Computed values

TiCpCl3 adsorbed on N/Ti-terminated TiN(100) was studied in rev-vdW-DF2, where its shortest bond from adsorbate Cl to surface Ti equals 2.60 Å, its longest Ti-C bond length within the adsorbate equals 2.38 Å, its longest C-C bond length within the adsorbate equals 1.43 Å and its longest Ti-Cl bond length within the adsorbate equals 2.39 Å.